lanthanum scandium sulfide (LaScS3) (Pnma), Mg atom occupying a Sc lattice site / r2SCAN, against HSE06's band edges / defect's donor level, below the conduction-band bottom 0.89 eV / dopant acceptor level above the valence-band top 0.09 eV / defect's deepest level, from the nearer band edge 0.09 eV
ScWN3 (R3c), interstitial H / a hydrogen-like model (on r2SCAN's band mass) (remark: a hydrogen-like estimate) / defect's donor level, below the conduction-band bottom 0.00 eV / defect's deepest level, from the nearer band edge 0.00 eV
copper gallium tantalum nitride (CuGa2TaN4) (Pmn2_1), H interstitial defect / r2SCAN, against HSE06's band edges / defect's donor level, below the conduction-band bottom 0.36 eV / defect's acceptor level, above the valence-band top 2.09 eV / defect's deepest level, from the nearer band edge 0.36 eV / formation energy of interstitial H⁺ at the valence-band top -0.21 eV
WBS3 (R3m), H interstitial defect / r2SCAN+rVV10, against HSE06's band edges / defect's donor level, below the conduction-band bottom 0.72 eV / defect's acceptor level, above the valence-band top 1.30 eV / defect's deepest level, from the nearer band edge 0.72 eV / formation energy of interstitial H⁺ at the valence-band top 1.42 eV
Tm2Be2O5 (P-1), interstitial H / r2SCAN, against HSE06's band edges (remark: 4f levels left out) / defect's donor level, below the conduction-band bottom 1.89 eV / defect's acceptor level, above the valence-band top 3.79 eV / defect's deepest level, from the nearer band edge 1.89 eV / formation energy of interstitial H⁺ at the valence-band top, from H2 gas -2.44 eV
thortveitite (Sc2Si2O7) (C2/m), F atom occupying an O lattice site / r2SCAN, against HSE06's band edges / defect's donor level, below the conduction-band bottom 1.32 eV / defect's acceptor level, above the valence-band top 5.07 eV / depth of F's deepest level 1.32 eV
TaOBr3 (P42/mnm), N on O's site / r2SCAN+rVV10, against HSE06's band edges / defect's donor level, below the conduction-band bottom 2.13 eV / defect's acceptor level, above the valence-band top 1.17 eV / defect's deepest level, from the nearer band edge 1.17 eV / peak energy of the acceptor's emission 1.43 eV / defect's classical barrier to capture 0.65 eV
AgCu3I4 (P-43m), interstitial H / r2SCAN, against HSE06's band edges / defect's donor level, below the conduction-band bottom 2.42 eV / defect's acceptor level, above the valence-band top 1.11 eV / defect's deepest level, from the nearer band edge 1.11 eV / formation energy of interstitial H⁺ at the valence-band top 1.39 eV
AgCuBeSiTe4 (P2), interstitial H / r2SCAN, against HSE06's band edges / defect's donor level, below the conduction-band bottom 0.92 eV / defect's deepest level, from the nearer band edge 0.53 eV / defect's acceptor level, above the valence-band top 0.53 eV / formation energy of interstitial H⁺ at the valence-band top 1.27 eV
potassium tin bromide (KSnBr3) (Pnma), H interstitial defect / r2SCAN, against HSE06's band edges / defect's donor level, below the conduction-band bottom 1.62 eV / defect's acceptor level, above the valence-band top 0.20 eV / defect's deepest level, from the nearer band edge 0.20 eV / formation energy of interstitial H⁺ at the valence-band top 1.41 eV
Li3TeF (Pm-3m), H interstitial defect / r2SCAN+rVV10, against HSE06's band edges / defect's donor level, below the conduction-band bottom 2.07 eV / defect's acceptor level, above the valence-band top 1.53 eV / defect's deepest level, from the nearer band edge 1.53 eV / formation energy of interstitial H⁺ at the valence-band top 1.14 eV
ordered In0.25Ga0.25Al0.5Sb (I-42m), H interstitial defect / r2SCAN, against HSE06's band edges / defect's donor level, below the conduction-band bottom 0.67 eV / defect's acceptor level, above the valence-band top 0.53 eV / defect's deepest level, from the nearer band edge 0.53 eV / formation energy of interstitial H⁺ at the valence-band top 1.38 eV
Pb2SeI2 (R-3m), H interstitial defect / r2SCAN+rVV10, against HSE06's band edges / defect's donor level, below the conduction-band bottom 0.75 eV / defect's acceptor level, above the valence-band top 1.11 eV / defect's deepest level, from the nearer band edge 0.75 eV / formation energy of interstitial H⁺ at the valence-band top 0.75 eV
Sr4Bi2O (I4/mmm), interstitial H / r2SCAN, against HSE06's band edges / defect's donor level, below the conduction-band bottom 1.08 eV / defect's acceptor level, above the valence-band top 0.36 eV / defect's deepest level, from the nearer band edge 0.36 eV / formation energy of interstitial H⁺ at the valence-band top 1.05 eV
CaZn2WN4 (Pbca), C on N's site / r2SCAN, against HSE06's band edges / defect's donor level, below the conduction-band bottom 2.98 eV / dopant acceptor level above the valence-band top 1.11 eV / defect's deepest level, from the nearer band edge 1.11 eV
chalcopyrite CuAlS2 (I-42d), interstitial H / r2SCAN+rVV10, against HSE06's band edges / defect's donor level, below the conduction-band bottom 1.88 eV / defect's acceptor level, above the valence-band top 1.26 eV / defect's deepest level, from the nearer band edge 1.26 eV
Ra2MgH2S2 (I4/mmm), K atom occupying a Ra lattice site / r2SCAN, against HSE06's band edges / defect's donor level, below the conduction-band bottom 1.84 eV / defect's acceptor level, above the valence-band top 1.76 eV / defect's deepest level, from the nearer band edge 1.76 eV
ilmenite NaSbO3 (R-3), interstitial H / r2SCAN, against HSE06's band edges / defect's donor level, below the conduction-band bottom 1.01 eV / defect's deepest level, from the nearer band edge 1.01 eV / formation energy of interstitial H⁺ at the valence-band top, from H2 gas -2.36 eV
calcium gallium oxide (CaGa2O4) (P2_1/c), Ag interstitial defect / r2SCAN, against HSE06's band edges / defect's donor level, below the conduction-band bottom 0.48 eV / defect's deepest level, from the nearer band edge 0.90 eV / defect's acceptor level, above the valence-band top 4.40 eV
ordered Mg0.75Cd0.25S (P-43m), N atom occupying a S lattice site / r2SCAN, against HSE06's band edges / defect's donor level, below the conduction-band bottom 3.10 eV / defect's deepest level, from the nearer band edge 1.17 eV / height of N's acceptor level above the valence-band top 1.17 eV
Pr6Dy9H4O15F11 (Amm2), Ca on Dy's site / r2SCAN, against HSE06's band edges (remark: 4f levels left out) / defect's donor level, below the conduction-band bottom 1.02 eV / defect's deepest level, from the nearer band edge 1.02 eV / defect's acceptor level, above the valence-band top 2.68 eV
wurtzstannite Cu2ZnSiSe4, H interstitial defect / r2SCAN, against HSE06's band edges / defect's donor level, below the conduction-band bottom 1.00 eV / defect's acceptor level, above the valence-band top 0.67 eV / defect's deepest level, from the nearer band edge 0.67 eV / formation energy of interstitial H⁺ at the valence-band top 1.26 eV
CaSiO3 (C2/c), N on O's site / r2SCAN, against HSE06's band edges / defect's donor level, below the conduction-band bottom 5.49 eV / defect's acceptor level, above the valence-band top 2.08 eV / depth of N's deepest level 2.08 eV
sodium palladium selenide (Na2PdSe2) (Immm), H interstitial defect / r2SCAN+rVV10, against HSE06's band edges / defect's donor level, below the conduction-band bottom 0.21 eV / defect's acceptor level, above the valence-band top 0.83 eV / defect's deepest level, from the nearer band edge 0.21 eV / formation energy of interstitial H⁺ at the valence-band top 0.79 eV